At the r2SCAN level, brittle cleavage parallel to the (111) crystallographic plane of aluminum arsenide [F4̄3m] (cut between atomic planes 2.46 Å apart, with Al outermost on one side and As on the other) shows a number of broken bonds per unit area of 7.2 per nm² and an elastic stiffness C′_33 (x′_3 along the plane normal) of 154 GPa.
At the ωB97M-V/C-PCM//B3LYP-D4 level, Si–O scission (cluster: Si(CH₃)(OH)₂-OSi(OH)₃, model for: low-k SiCOH, etchant: aq. H₃PO₄ with H₃O⁺) (3 further explicit waters, etchant at 1 mol/L, its parts already together, associative path) (remark: this method missed its lab check) shows a ΔG_PC relative to isolated reactants (T = 25 °C) of 35.1 kJ mol⁻¹.
At the rev-vdW-DF2 level, HCOOH on MeCp-covered Rh(211) (MeCp coverage 1.7 nm⁻²) (1.78 nm² cell) (remark: this method missed its lab check on clean surfaces; the layer has a lower arrangement that the search missed) shows a surface binding energy of the adsorbate, E_b (negative if bound) of -1.02 eV.
According to rev-vdW-DF2//r²SCAN+rVV10, the etch step (*Ge)(*GeH)GeI2 + HI(g) → (*Ge)GeI3 + *GeH2 (HI breaking the Ge-Ge chain bond; once the site has reacted with 1 HI) on Ge(110) surface with each topmost Ge atom bonded to one H atom (1.36 nm² cell) (remark: r2SCAN+rVV10 missed its lab check on barriers; a higher saddle may lie on the way; a lower path may exist; other bonds change too; the saddle covers only a later part of the step) has an E_act (adsorbed reactants → TS) of 0.54 eV, a transition-state energy relative to the separated reactants of 0.26 eV and an overall energy barrier (largest rise from any state to a later one) of 0.54 eV.
According to optB88-vdW//rev-vdW-DF2, TiO(CH₃CH(CH₃)O)2 adsorbed at the TiN(100) facet with mixed nitrogen and titanium termination (remark: the same calculation in rev-vdW-DF2 missed its lab check) has a formation energy relative to Ti(s), CH₄(g), H₂O(g) and H₂(g) of -2.23 eV.
At the B3LYP-D4/C-PCM level, Ge–Ge bond cleavage in Ge(GeH₃)₂(OH)-GeH₃ (Ge cluster model) by H2O, assisted by NH₃, in aqueous solution (3 further explicit waters, etchant at 1 mol/L, associative path) (remark: this method missed its lab check; ωB97M-V's barriers for Ge and SiGe are far above those from measured etch rates) shows a free-energy increase ΔG at 25 °C between the two states identified by ωB97M-V as setting the barrier of 115.0 kJ mol⁻¹.
At the DD-r²SCAN level, N on O's site next to interstitial H in α-quartz GeO2 [P3121] (in its lowest form at each charge) (remark: not checked against measurements) shows a trace of the relaxation volume tensor for q = +1, E_F at the VBM of 2.0 Å³ and a relaxation volume at charge +1, Fermi level at the bottom of the conduction band of 9.5 Å³.
According to rev-vdW-DF2 on r²SCAN+rVV10 geometries, one HF molecule in amorphous Si₄₀O₇₀ (SiOₓ, x = 1.75) (at one cell's bottleneck, in a ring of 10 Si and 9 O atoms, centred 1.97 Å from the nearest atom of the undisturbed glass, closest contact H to O 1.49 Å) (remark: not checked against measurements; the glass is a bond-switching model) has an energy barrier for permeation from the gas phase to the highest saddle point on the most favourable path through the glass of 0.26 eV and a migration barrier from the lowest-energy site to the highest saddle point on the most favorable path through the glass of 0.66 eV.
According to harmonic transition-state theory on RPBE//rev-vdW-DF2, the reaction HCOOH* → HCOO* + H* on Ru(10-15) precovered with 8.9 CO per nm² (1.35 nm² cell) (remark: the search may have missed a lower arrangement of the layer) has a base-10 logarithm of the per-site reverse rate constant in s⁻¹ at 300 °C and unit coverages of 4.3.
At the RPBE + harmonic transition-state theory on rescaled r²SCAN geometries and vibrations level, diffusion of interstitial O in zirconium nitride [Fm3̄m] (under 1 bar of O2, as if the solution stayed dilute and no compound formed) (remark: not checked against measurements) shows a log10 permeability in atoms/(m·s) at 100 °C of -9.4, a log10 permeability in atoms/(m·s) at 400 °C of 2.9 and a log10 permeability in atoms/(m·s) at 800 °C of 8.6.
At the r²SCAN ΔSCF level, an O atom (neighbours Ga at 1.85 Å (which has 4 O), Zn at 1.94 Å (4 O), Zn at 1.94 Å (4 O), Zn at 2.32 Å (3 O); 2.58 Å from the defect) at an O vacancy holding one H (charge -1; as H on metal; the missing O was bonded to 1 Ga and 2 Zn; nearest metals Zn at 1.5 Å, Ga at 1.6 Å, Zn at 1.9 Å, Ga at 3.2 Å and Zn at 3.2 Å) in a-Ga-Zn-O (cation ratio Ga:Zn = 1:2) (remark: not checked against measurements; a learned potential made the glass; metals trap two of the electrons, and in HSE06 such forms are almost never as stable as charge +1; without the cell's charged background, about 0.2 eV higher per unit of positive charge) shows an O 1s core-level shift (CLS) from the mean O binding energy in the pristine film of -0.08 eV.
At the HSE06 level, interstitial H in amorphous In-Ga-Zn oxide (In:Ga:Zn = 1:2:1) (171-atom sample no. 3, Fermi level at the conduction band minimum, against ½H2) (remark: a learned potential made the glass; the activation energy is too high, to judge by measurements) shows a sum of the lowest formation energy and the long-range migration barrier, charge +1 of 0.48 eV.
According to HSE06 on r²SCAN geometries, a Zn atom (bonded to 4 O at 1.89 to 2.09 Å) in a-In-Zn-O (cation ratio In:Zn = 1:2) (defect-free, quenched sample 7) (remark: such values missed their lab check; a learned potential made the glass) has a ⁶⁷Zn quadrupolar coupling constant C_Q of -30.2 MHz.
According to RPBE ΔSCF on r²SCAN+rVV10 geometries, a Co atom (in C5H5Co; bonded to 5 C, and to 3 Cu of the surface) of the adsorbed product of the step Co(C5H5)(CO)* → Co(C5H5)* + CO* (earlier: CoCp(CO)2 dissociates at its bond to CO) on pristine Cu(111) (coverage 1.14 per nm²) (remark: not checked against measurements; may be in another magnetic state; the product may have lower forms; less sure for a transition metal in a compound) has a core-level Co 2p3/2 binding-energy shift (relative to Co bonded to 7 C in gaseous CoCp(CO)2, after adding the adsorbate-free surface's work function) of -3.99 eV.
According to HSE06, the Vac_O-Ge_Si complex in α-quartz silica (net spin 1 μB at charge +1 and 0 μB at charge 0, in a metastable form at charge +1) (remark: one charge is never the lowest (negative U); the carrier changes its orbital on the way; such barriers missed their lab check, and real ones can be far lower) has a Marcus barrier for hole capture in charge state 0 of 0.08 eV.
At the transition-state theory on r²SCAN+rVV10 level, the reaction Zn-O + H2 → Zn-H + H-O of one molecule with one Zn-O bond in vitreous ZnSnO₃ (at one 1.99 Å bond picked as typical, with the attacked Zn bonded to 4 O, and the leaving O to 4 Zn at angles of 90°, 109° and 113° to the bond) (remark: not checked against measurements; a learned potential made the glass; other bonds change too; the search is unsure in glasses with a metal; reducing the cations instead may be far more favourable; a higher saddle may lie on the way; no tunnelling or back reaction) shows a log10 per-bond rate (s⁻¹, equilibrated with 1 bar of gas, 400 °C) of -6.1 and a log10 per-bond rate (s⁻¹, equilibrated with 1 bar of gas, 900 °C) of -0.6.
According to rev-vdW-DF2, AlCl(ads) on NiAl(100) with Al termination (remark: this method missed its lab check on binding energies) has a harmonic Gibbs free energy of adsorption at 10 Pa and 200 °C of -1.46 eV, a harmonic Gibbs free energy of adsorption at 10 Pa and 300 °C of -1.22 eV and a harmonic Gibbs free energy of adsorption at 10 Pa and 400 °C of -0.99 eV.
According to LDA, a 6-layer stack of WSe2 in AbA CaC AbA BcB AbA BcB stacking (sites lettered from the bottom, anions in capitals) (remark: not checked against measurements; the LDA lacks long-range dispersion) has an interlayer binding energy E_b per interface of 12.43 meV/Å^2.
At the HSE06 level, Au_Hf in hafnon (hafnium silicate) shows a FWHM at room temperature of the luminescence from electron capture by a centre of charge -1 of 0.81 eV.
At the r²SCAN+rVV10 level, a 2-atom W cluster on bare monoclinic ZrO2(-111) (lowest flat-lying form) shows a shortest intracluster W–W distance of 2.19 angstrom, a shortest adsorbate–O(surface) distance of 2.01 angstrom, a Bader net charge on the supported cluster (positive = electron-deficient) of 0.61 e, a m_s of the cluster (Hirshfeld, net) of 0.0 Bohr magnetons and a cluster–substrate binding energy excluding the relaxation of the detached cluster (positive = bound) of 4.14 eV.
According to LC-ωPBE-D3(BJ)/SMD//B3LYP-D4, the hydrolysis of the Ge-Ge bond in Ge(GeH₃)(OH)F-GeH₃ (a cluster model of germanium) in aqueous solution (3 further explicit waters, in pure water, associative path) (remark: this method missed its lab check; ωB97M-V's barriers for Ge and SiGe are far above those from measured etch rates) has an activation free energy at 25 °C (largest rise from the reactants or any earlier minimum) of 151.8 kJ mol⁻¹ and a per-bond log10 TST rate (rate in s⁻¹) in water alone at T = 25 °C of -13.8.
At the r²SCAN + T-matrix and Boltzmann transport level, Asᵢ in indium gallium zinc oxide [R3m] (ordered model, charge +3, no free-carrier scattering, 1e20 defects/cm³, 300 K, relaxation-time approximation) (remark: this method missed its lab check on dopants that give free carriers; the defect's scattering is probably a little low; the real, disordered material conducts heat much less well; rough, as an atom is too loosely held to be harmonic) shows a frequency up to which the spectral thermal conductivity integrates to 50% of κ_lat of 1.6 THz and a phonon mean free path at 50% cumulative thermal conductivity of 84 nm.
At the r2SCAN level, a Ga atom (bonded to 5 O; to 4 O without the defect; 3.15 Å from the defect) at an O vacancy (charge 0; the missing O was bonded to 3 Ga; nearest metals Ga at 2.1 Å, Ga at 2.1 Å, Ga at 2.3 Å, Ga at 3.0 Å and Ga at 3.2 Å) in amorphous-phase Ga₂O₃ (remark: not checked against measurements; a learned potential made the glass; with the core hole its sign may differ) shows a ΔE_B(Ga 1s, initial state) with respect to the pristine-film Ga average of -0.29 eV and a Ga 1s binding energy shift in the initial-state approximation, relative to the same atom without the defect of -0.22 eV.
According to r²SCAN on HSE06 geometries, Mn_Si in zincblende SiGe [F4̄3m] (an ordered alloy, charge 0, spin 3/2, about C3v symmetry, nucleus: Si with 4 Ge at 2.37 to 2.40 Å, 4.01 Å from the atom with the most spin, mean of 3 alike) (remark: may be spin-contaminated; sensitive to the k-mesh; the isotropic part lacks core polarization) has a ²⁹Si a_iso of -9.08 MHz and a ²⁹Si anisotropic hyperfine parameter b (with A∥ = a + 2b) of -0.95 MHz.